Task: estimate the DFT-HSE06 result for the (100) surface plane of SrGeS₃ (space group C2/m, #12) (terminated by Sr over 2 S, from the bulk band edges).
Answer: ionisation energy 6.89 eV

Task: estimate the DFT-HSE06 result for the (10-10) surface plane of BaMg₂Bi₂ (space group P-3m1, #164) (terminated by half a plane of Ba over MgBi, from the bulk band edges).
Answer: ionisation energy 3.03 eV

Q: What does DFT-r2SCAN give for the (100) surface plane of BaCu₃InS₄ (space group Ama2, #40) (terminated by half a plane of Ba over S, from the bulk band edges)?
A: The ionisation energy is 3.26 eV.

Q: What does DFT-HSE06 give for the (100) surface of GeSe2 (space group Fdd2) (ending in half a plane of Ge over Se, from the bulk band edges)?
A: The ionisation energy is 6.57 eV.

Task: estimate the DFT-HSE06 result for the (001) surface of AgCu2PSe4 (space group I-42m) (ending in half a plane of Cu over 2 Se, from the bulk band edges).
Answer: ionisation energy 5.22 eV

Task: estimate the r2SCAN+U result for the (110) surface of NaCaMn2(HPO4)2(PO4) (space group C2/c) (ending in O over NaMnO, from the bulk band edges).
Answer: ionisation energy 5.16 eV

Task: estimate the DFT-HSE06 result for the (001) surface of CuMnCrO4 (space group Imma) (ending in Mn2O4 over Cu, from the bulk band edges).
Answer: ionisation energy 6.58 eV

Task: estimate the DFT-r2SCAN result for the (001) surface plane of LiDyP₄O₁₂ (space group C2/c, #15) (terminated by half a plane of O over O, half a plane of O and P, from the bulk band edges) (remark: 4f levels left out).
Answer: ionisation energy 10.12 eV